{"compound": "tetragonal Pt5TlSi", "space_group": "P4/mmm", "system": "(113) face", "method": "DFT (r2SCAN)", "electron work function [eV]": 4.89}